Computed values

Compound	Symmetry	Functional	Refractive index at long wavelengths	Electronic permittivity	Refractive index at 589 nm	Birefringence at long wavelengths	Birefringence at 589 nm	Abbe number
Ba₂As₂O₇	P1̄	r²SCAN shifted to the HSE06 gap	1.73	2.98	1.75	0.014	0.015	53